First-principles data

Task: estimate the r²SCAN+rVV10 result for the etch step (*Si)2GeF2 + F2(g) → (*Si)GeF3 + *SiF (F2 breaking the Ge-Si back bond; once the site has reacted with 1 F2) on Si$_{0.5}$Ge$_{0.5}$(100)-(2×1), with one F on each dimer atom (at a site where one Ge atom starts bonded to F at 1.72, F at 1.77, Si at 2.39, Si at 2.40 Å, 1.22 nm² cell) (remark: one random arrangement of the alloy).
Answer: zero-point correction to the reaction energy (from the separated reactants to the product) 0.07 eV